First-principles data

| Crystal | Space group | System | Functional | Remark | Result |
|---|---|---|---|---|---|
| bare (100) face of TiN | - | reaction [C5H9O2]* + Ru(tmm)(CO)3 → [C5H9O2]Ru(tmm)(CO)2* + CO (Ru(tmm)(CO)3 = tricarbonyl(trimethylenemethane)ruthenium) at a full inhibitor layer of pivalic acid (bound by tBuCOOH → C5H9O2* + ½ H2; 3.9 per nm²), less one molecule per cell,, 1.78 nm² cell, gas at 10 Pa | transition-state theory on r2SCAN+rVV10 | not checked against measurements; from a constrained structure, not a true saddle; the final products' energy is unknown; with estimated vibrations | log10 of the net rate per site in s⁻¹, ignoring competing reactions (150 °C) -64.4; log10 of the net rate per site in s⁻¹, ignoring competing reactions (250 °C) -52.5; log10 of the net rate per site in s⁻¹, ignoring competing reactions (350 °C) -44.4 |
| reaction AuCl(CO)(g) + e⁻ → Au(CO)(g) + Cl⁻(g) | - | - | PBE0-D3(BJ)//ωB97X-D3(BJ) | not checked against measurements | thermochemical threshold energy at 0 K 1.09 eV |
| amorphous oxide of Ga and Zn in the atomic ratio 1:1 | - | Zn atom (neighbours O at 1.95, 1.97, 1.98 and 2.00 Å; nearest metal Zn at 2.72 Å; 4.87 Å from the defect) at an O vacancy holding one H (charge 0; as H on metal; the missing O was bonded to 2 Ga and 2 Zn; nearest metals Ga at 1.8 Å, Ga at 1.8 Å, Zn at 2.3 Å, Zn at 2.3 Å and Zn at 3.5 Å) | HSE06 on r2SCAN geometries | not checked against measurements; a learned potential made the glass; the isotropic part lacks core polarization; this form is never the stable one in HSE06 | isotropic ⁶⁷Zn hyperfine coupling 15.3 MHz; principal ⁶⁷Zn hyperfine value (smallest in size) 14.6 MHz; principal ⁶⁷Zn hyperfine value (middle in size) 14.8 MHz; principal ⁶⁷Zn hyperfine value (largest in size) 16.4 MHz |
| ZrRhGe (zirconium rhodium germanide) | Pnma | r2SCAN structure, axes b < a < c | PBEsol + Boltzmann transport with a constant mean free path | not checked against measurements | transverse orbital magnetoresistance Δρ/ρ (averaged over three axes, with field times mean free path at 100 T nm) 1.1 %; transverse orbital magnetoresistance Δρ/ρ (averaged over three axes, with field times mean free path at 1000 T nm) 30 %; longitudinal orbital magnetoresistance Δρ/ρ (averaged over three axes, with field times mean free path at 100 T nm) 0.47 %; longitudinal orbital magnetoresistance Δρ/ρ (averaged over three axes, with field times mean free path at 1000 T nm) 14 % |
| wurtzite AlN(0001) sandwiched between short-circuited Ti(0001) electrodes | - | 8 cation planes thick, hcp Ti strained to fit the film, single domain, planes counted from the interface that the polarization points away from | r2SCAN+rVV10 | not checked against measurements; the electrode is strained by up to 5.9%; an interface reacted | out-of-plane polar cation-anion offset in cation plane 1 3.19 Å; out-of-plane polar cation-anion offset in cation plane 2 0.59 Å; out-of-plane polar cation-anion offset in cation plane 3 0.60 Å; out-of-plane polar cation-anion offset in cation plane 4 0.60 Å; out-of-plane polar cation-anion offset in cation plane 5 0.60 Å; out-of-plane polar cation-anion offset in cation plane 6 0.60 Å |
| clean Mo(110) | - | reaction MoCl5 → MoCl4* + Cl* at a full inhibitor layer of methanethiol (bound by MeSH → CH3S* + ½ H2; 7.8 per nm²), 1.54 nm² cell | rev-vdW-DF2//r2SCAN+rVV10 | not checked against measurements; an unconfirmed saddle | transition-state energy (relative to the separated reactants) -0.66 eV |
| transition state for the gas-phase abstraction reaction AlH(CH3)2 + NH2 → AlH(CH2)(CH3) + NH3 | - | doublet path | ωB97X-D3(BJ) | - | magnitude of the imaginary frequency 1430 cm-1; Al-N distance (additional bond between the two reactants) 1.92 Å; Al-N Mayer bond order (additional bond between the two reactants) 0.72; total Hirshfeld charge on the first reactant's atoms 0.07 e; net spin population on the first reactant's atoms 0.91 |
| amorphous SiO2 with 4.1 F per nm² | - | etch step (*O)2SiF2 + HF(g) → (*O)SiF3 + *OH (HF breaking the Si-O back bond), at the Si that starts bonded to F at 1.56, F at 1.58, O at 1.60 and O at 1.61 Å, whose 1.61 Å bond breaks, 1.45 nm² cell | transition-state theory on HSE06-D3(BJ)//r2SCAN+rVV10 with a CCSD(T) cluster correction | r2SCAN+rVV10 missed its lab check on barriers; one patch of a glass that a learned potential made; one site of one small amorphous model; the surface is metastable, as it has a lower form | log10 of the rate of crossing the barrier in s⁻¹ (from the gas at 1 Torr, per free site, 25 °C) -13.8; log10 of the rate of crossing the barrier in s⁻¹ (from the gas at 1 Torr, per free site, 250 °C) -6.9; log10 of the rate of crossing the barrier in s⁻¹ (from the gas at 1 Torr, per free site, 600 °C) -3.2; log10 of the rate constant of crossing the barrier in s⁻¹ (from the adsorbed state, 25 °C) -7.0; log10 of the rate constant of crossing the barrier in s⁻¹ (from the adsorbed state, 250 °C) 1.1 |
| the reaction N(CH3)3* → CH3N(CH2)CH3* + H* on Ir(111) | - | - | r2SCAN+rVV10//rev-vdW-DF2 | not checked against measurements | reaction energy (each species adsorbed separately) -0.38 eV |
| the bcc Mo(110) / B20 PdAl(001) junction | - | listed from the bottom up, matched at 20:6 surface cells, strained by up to 0.9%, each crystal's close-packed rows turned from the last one's by 5° | PBEsol | the same calculation in r2SCAN missed its lab check; an idealized interface | work of adhesion (between the lower Mo and the upper PdAl) 3.13 J/m² |
| TiO2 in the amorphous state | - | reaction Ti-O + H2O → Ti-OH + H-O of one molecule with one Ti-O bond, at one 1.92 Å bond picked as typical, with the attacked Ti bonded to 6 O, and the leaving O to 3 Ti at angles of 97° and 155° to the bond, with the molecule beside it, before it reacts | r2SCAN+rVV10 | a learned potential made the glass; other bonds change too | Bader charge of the attacked Ti 2.33 e; Bader charge of the leaving O -1.16 e; Bader charge of the molecule's O -1.30 e; Bader charge of the transferred H 0.65 e |
| Cu Σ5 (001) twist GB (fcc) with Ru | - | one solute atom per 0.64 nm² | r2SCAN | not checked against measurements | free-surface segregation energy from a substitutional site in bulk Cu (negative if bound) (solute at its most stable site on either fracture surface) -0.06 eV |
| GaSb (gallium(III) antimonide) | - | Si atom occupying a Ga lattice site (Si(Ga)), charge +1, no free-carrier scattering, 1e20 defects/cm³ | HSE06 (partly with r2SCAN force constants) + T-matrix and Boltzmann transport | the same calculation in r2SCAN missed its lab check on dopants that give free carriers; the defect's scattering is probably a little low | mean phonon-defect scattering rate (0.5 THz) 0.0090 ns⁻¹; mean phonon-defect scattering rate (1 THz) 0.19 ns⁻¹; mean phonon-defect scattering rate (1.5 THz) 4.2 ns⁻¹; mean phonon-defect scattering rate (2 THz) 25 ns⁻¹; mean phonon-defect scattering rate (3 THz) 25 ns⁻¹ |
| substoichiometric polar Pca2_1 HfO2 with uncompensated oxygen vacancies occupying 1.56% of the O sublattice | - | (001) film at +2% biaxial strain, Hf32O63 cell | HSE06 on r2SCAN+rVV10 geometries | not checked against measurements | calculated band gap (counting any defect levels) 2.6 eV |
| beta-Ga2O3 | C2/m | C migration by the interstitial mechanism, path: the lowest for long-range travel along one line, charge 0 | PBEsol | not checked against measurements | lowest principal value of the saddle's elastic dipole less the ground state's orientation average (positive if it expands the crystal) -10.8 eV; middle principal value of the saddle's elastic dipole less the ground state's orientation average (positive if it expands the crystal) 8.1 eV; highest principal value of the saddle's elastic dipole less the ground state's orientation average (positive if it expands the crystal) 12.5 eV |
| gas-phase reaction Ta(NtBu)(NEt2)3 + H2 → Ta(NtBu)H(NEt2)2 + HNEt2 | - | - | r2SCAN-D4//PBE0-D3(BJ) | not checked against measurements | reaction enthalpy at 298 K 81.2 kJ/mol |
| substitutional Ti (on Si) at the (131) twin interface in Strukturbericht C54 TiSi2 | - | 2.74 solute atoms per nm², with a the shortest axis and c the longest | PBEsol + Landauer transport | the same calculation in r2SCAN missed its lab check on pure metals' clean boundaries; may not be converged | specific resistance added to the clean boundary's 0.84 fΩ m²; specific resistance 2.76 fΩ m²; mean electron reflection probability 63.2 %; Landauer conductance per area 0.2290 ×10¹⁵ S/m² |
| the aqueous half-reaction [Pt(OH)2(H2O)4]²⁺ + 2 H⁺ + 2 e⁻ ⇌ [Pt(H2O)4]²⁺ + 2 H2O | - | - | PBE0-D3(BJ)/SMD//B3LYP-D4 with 12 explicit outer waters | the method's mean absolute error on like measurements is 0.19 V | standard reduction potential vs SHE 1.02 V |
| reaction Rh(C2H4)2(acac)(g) + 43/2 O3(g) → Rh(s) + 7 CO2(g) + 2 CO(g) + 43/2 O2(g) + 15/2 H2O(g) | - | acac: acetylacetonate | rev-vdW-DF2 | this method missed its lab check, putting depositions too far uphill | electronic reaction energy -71.07 eV; reaction free energy with each gas at 1 bar (200 °C) -81.65 eV; reaction free energy with each gas at 1 bar (300 °C) -83.90 eV; reaction free energy with each gas at 1 bar (400 °C) -86.09 eV |
| F-terminated amorphous Al2O3 (7.2 F nm⁻²) | - | surface O atom (bonded to Mo of the adsorbate; 1.6 Å above the adsorbate-free surface's top heavy atom) beside reacted MoF6 (turned into F6MoO (with O from the slab, on Al)), coverage 0.90 per nm² | r2SCAN on r2SCAN+rVV10 geometries | one small patch, and a learned potential made the glass; the surface is metastable, as it has a lower form; other products may be lower | Bader charge of O (ground state) -0.61 e |
| amorphous HfO2 with 6.7 OH per nm² | - | reaction O-H* + HfCp2Me2 → O-Hf(C5H5)Me2* + CpH (HfCp2Me2 = bis(cyclopentadienyl)dimethylhafnium) at a full inhibitor layer of butanethiol (bound by BuSH + OH* → C4H9S* + H2O; 3.3 per nm²), 1.19 nm² cell, gas at 10 Pa | transition-state theory on optB88-vdW//r2SCAN+rVV10 | not checked against measurements; a surface atom is drawn up, over an unknown barrier; an unconfirmed saddle; one patch of a glass that a learned potential made; with estimated vibrations | log10 of the rate constant of the reaction from the adsorbed state in s⁻¹ (250 °C) -14.2 |
| ZrO2 on Al2O3 (both amorphous) | - | O atom (bonded to 2 Al at 1.75 to 2.05 Å and 1 Zr at 2.00 Å; 2.5 Å from the defect's centre; 0.5 Å into the amorphous Al2O3 from the interface) at an O vacancy (charge 0; 0.6 Å into the amorphous ZrO2 from the interface) in a stack | PBEsol ΔSCF on HSE06 geometries | atoms' shifts narrowly missed their lab check; one small model of the interface | core-level O 1s binding-energy shift (relative to the same atom without the defect) 0.02 eV; initial-state part of the O 1s shift (relative to the same atom without the defect) 0.27 eV; final-state (screening) part of the O 1s shift (relative to the same atom without the defect) -0.25 eV |
| reduced-density amorphous InGaZnO4 (ρ = 5.53 g cm⁻³) | - | O atom (bonded to 2 In and 1 Ga; 3.26 Å from the defect) at interstitial H (charge -1; as a hydroxyl; nearest metals In at 2.6 Å, In at 2.7 Å, In at 2.9 Å, Ga at 3.1 Å and In at 3.3 Å) | LAK on r2SCAN geometries | such values missed their lab check; a learned potential made the glass; metals trap two of the electrons, and in HSE06 such forms are almost never as stable as charge +1; the sign means little, as η is near 1 | quadrupole coupling C_Q of ¹⁷O -4.09 MHz |
| gas-phase EI fragmentation pathway LaH3 + e⁻ → LaH2 + H⁺ + 2e⁻ | - | - | CCSD(T)//ωB97X-D3(BJ) | not checked against measurements | thermochemical threshold energy at 0 K 16.50 eV |